Simulation summary

Fe2V2O7 [C2/m]
functional: r2SCAN+U
average partial charge on iron by Bader partitioning: 1.57 e
average partial charge on vanadium by Bader partitioning: 2.32 e
average partial charge on oxygen by Bader partitioning: -1.11 e

Al₇Ni₅Sc [Imm2]
functional: r²SCAN
average partial charge on scandium by Bader partitioning: 1.52 e
average partial charge on nickel by Bader partitioning: -2.08 e
average partial charge on aluminum by Bader partitioning: 1.27 e